Simulation summary

Q: What does LDA give for a neutral W-site vacancy in WMoCuAl5 (P4/mmm) (32-atom cell, from the pure elements) (remark: doubtful: it includes the strain energy of another functional's geometry)?
A: The formation energy is 1.4 eV.

Q: What does PBEsol give for a neutral Al-site vacancy (site 3 of 5) in ordered W0.5Mo0.5Al5 (P312) (36-atom cell)?
A: The mean outward shift of the defect site's first shell of neighbours is -0.024 Å and the largest shift of a host atom is 0.137 Å.

Task: estimate the PBEsol result for Sn substituting for Ga in Ga2S2Te (I41md) (1 in 12).
Answer: calculated widest gap near the Fermi level 0.735 eV and calculated gap between filled and empty levels 0.000 eV

Task: estimate the LDA result for MoReS4 (C2/m).
Answer: calculated band gap 0.0 eV